[HSE06 on r2SCAN geometries] crystalline ZnSe (F-43m) containing 6.25 Cu_Zn impurities per hundred Zn sites (1.4×10²¹ cm⁻³), periodic array of neutral dopants, at the undoped r2SCAN lattice, no spin-orbit coupling (remark: not checked against measurements): Fermi level position below the valence band maximum = 0.115 eV, conduction band edge energy measured from the Fermi level = 2.317 eV
[r²SCAN] crystalline AlAs (F-43m) containing 6.25 Be_Al impurities per hundred Al sites (1.4×10²¹ cm⁻³), periodic array of neutral dopants, at the undoped r2SCAN lattice, no spin-orbit coupling (remark: not checked against measurements): Fermi level position below the valence band maximum = 0.224 eV, conduction band edge energy measured from the Fermi level = 2.014 eV
[TASK on r2SCAN geometries] magnesium-doped InSb (F-43m) with a dopant concentration of 4.5×10²⁰ atoms/cm³ (3.12% of the indium replaced), periodic array of neutral dopants, at the undoped r2SCAN+rVV10 lattice, no spin-orbit coupling (remark: not checked against measurements): Fermi level depth below the valence band maximum (undoped host, rigid-band approximation, same hole concentration) = 0.210 eV, electronic density of states at EF from the undoped band structure, held rigid with the same number of valence band holes = 3.4e+21 per eV per cm³
[LAK on r2SCAN geometries] GaSb (F-43m) with C on 3.12% of the Sb sites (5.5×10²⁰ cm⁻³), periodic array of neutral dopants, at the undoped r2SCAN+rVV10 lattice, no spin-orbit coupling (remark: not checked against measurements): Fermi level position below the valence band maximum = 0.228 eV
[LAK on r2SCAN geometries] Zn-doped GaAlAs₂ (P-4m2, 3.12% of Al sites substituted, 3.4×10²⁰ cm⁻³), ordered alloy, periodic array of neutral dopants, at the undoped r2SCAN lattice, no spin-orbit coupling (remark: not checked against measurements): hole Fermi energy (Ev − EF) with the acceptors replaced by host atoms and their holes compensated by jellium = 0.120 eV
[LAK on r2SCAN geometries] magnesium-doped InSb (F-43m) with a dopant concentration of 9.0×10²⁰ atoms/cm³ (6.25% of the indium replaced), periodic array of neutral dopants, at the undoped r2SCAN+rVV10 lattice, no spin-orbit coupling (remark: not checked against measurements): hole Fermi energy (Ev − EF) with the acceptors replaced by host atoms and their holes compensated by jellium = 0.303 eV
[TASK on r2SCAN geometries] crystalline ZnTe (F-43m) containing 6.25 P_Te impurities per hundred Te sites (1.1×10²¹ cm⁻³), periodic array of neutral dopants, at the undoped r2SCAN+rVV10 lattice, no spin-orbit coupling (remark: not checked against measurements): hole Fermi energy (Ev − EF) with the acceptors replaced by host atoms and their holes compensated by jellium = 0.257 eV
[r²SCAN] crystalline ZnSe (F-43m) containing 6.25 As_Se impurities per hundred Se sites (1.4×10²¹ cm⁻³), periodic array of neutral dopants, at the undoped r2SCAN lattice, no spin-orbit coupling (remark: not checked against measurements): Fermi level depth below the valence band maximum (undoped host, rigid-band approximation, same hole concentration) = 0.225 eV, electronic density of states at EF from the undoped band structure, held rigid with the same number of valence band holes = 9.5e+21 per eV per cm³
[TASK on r2SCAN geometries] SiGe (space group F-43m) doped with 7.3×10²⁰ cm⁻³ V occupying 3.12% of the Ge sublattice, ordered alloy, periodic array of neutral dopants, at the undoped r2SCAN lattice, no spin-orbit coupling (remark: not checked against measurements): hole Fermi energy (Ev − EF) with the acceptors replaced by host atoms and their holes compensated by jellium = 0.329 eV
[r²SCAN] heavily Be-doped 4H-SiC (P6_3mc) with 2.78% substitution on the Si sublattice (1.3×10²¹ cm⁻³), periodic array of neutral dopants, site beside 4 C (hexagonal), at the undoped r2SCAN lattice, site symmetry 3m, no spin-orbit coupling (remark: not checked against measurements; another form is close in energy, and other methods may prefer it): hole Fermi energy (Ev − EF) with the acceptors replaced by host atoms and their holes compensated by jellium = 0.307 eV
[HSE06 on r2SCAN geometries] CdTe (F-43m) with Na on 6.25% of the Cd sites (9.0×10²⁰ cm⁻³), periodic array of neutral dopants, at the undoped r2SCAN+rVV10 lattice, no spin-orbit coupling (remark: not checked against measurements): Fermi level depth below the valence band maximum (undoped host, rigid-band approximation, same hole concentration) = 0.206 eV, electronic density of states at EF from the undoped band structure, held rigid with the same number of valence band holes = 6.9e+21 per eV per cm³
[TASK on r2SCAN geometries] germanium-doped AlSb (F-43m) with a dopant concentration of 5.4×10²⁰ atoms/cm³ (3.12% of the antimony replaced), periodic array of neutral dopants, at the undoped r2SCAN+rVV10 lattice, no spin-orbit coupling (remark: not checked against measurements): Fermi level depth below the valence band maximum (undoped host, rigid-band approximation, same hole concentration) = 0.181 eV, electronic density of states at EF from the undoped band structure, held rigid with the same number of valence band holes = 4.5e+21 per eV per cm³